| Compound | Symmetry | System | Functional | Remark | Result | measured |
|---|---|---|---|---|---|---|
| Li6CuFe2O10 | C2/m | - | r2SCAN+U | the magnetic order is undecided | highest magnetic moment on any atom 2.52 Bohr magnetons; μ_0M_s 0.07 T; E(lowest non-FM order) − E(FM) -1 meV per magnetic atom | - |
| cesium gold oxide CsAuO | I4/mmm, tetragonal | - | r2SCAN+rVV10 | - | E_form -0.95 eV atom⁻¹ | - |
| tantalum molybdenum carbide Ta3MoC4 | Pm-3m, cubic | - | r2SCAN | - | density 13.04 g/cm³; formation energy ΔEcp relative to the most competing phases 85 meV/atom; cohesive energy (E_coh) 7.96 eV atom⁻¹; total DOS at the Fermi energy 0.40 per eV per atom | - |
| MoBr3 | Pm-3m | - | r2SCAN+U | - | E_form -0.54 eV atom⁻¹ | MoBr3 (phase not stated): formation enthalpy = -284 kJ/mol (298 K) |
| CoB2O4 | I-4, tetragonal | kelvin: 600 | PBEsol+DMFT at 600 K | - | magnetic-ion share of the DMFT DOS at the gap edge where that share is smaller (0 if gapless or if a wide band sets the gap) 81 %; DMFT average long-lived local moment per Co atom 2.9 Bohr magnetons | - |
| Th3SbO6 | R3m, rhombohedral | - | HSE06 | - | calculated bandgap 1.49 eV | - |
| Pt2Sn3Bi3 | R-3 | - | r2SCAN | - | net magnetic moment μ 0.00 μB per atom | - |
| rubidium silver nickel selenide RbAgNi4Se4 | P4/mmm, tetragonal | - | r2SCAN+rVV10 | - | net magnetic moment μ 0.00 μB per atom | - |